magnesium aluminum oxide spinel, manganese interstitial (Mnᵢ) by DFT-r2SCAN (remark: a lower state may be missing) => local magnetic moment on the Mn atom in charge state +3, within its PAW sphere 3.68 μ_B, local magnetic moment on the Mn atom in charge state +2, within its PAW sphere 4.43 μ_B, local magnetic moment on the Mn atom in charge state +1, within its PAW sphere 3.66 μ_B, local magnetic moment on the Mn atom in charge state 0, within its PAW sphere 2.93 μ_B
cubic boron arsenide (F4̄3m), manganese interstitial (Mnᵢ) by DFT-r2SCAN (remark: a lower state may be missing) => local magnetic moment on the Mn atom in charge state 0, within its PAW sphere 2.52 μ_B, local magnetic moment on the Mn atom in charge state -1, within its PAW sphere 1.90 μ_B